Simulation summary

WC gives IrCd2Sn2 (Aea2) (1 + 1 superlattice) a DOS within ~0.4 eV of EF of 0.520 states/eV per atom.
r²SCAN gives A15 Mo3Pt (Pm-3n, cubic) a DOS within ~0.4 eV of EF of 0.929 states/eV per atom.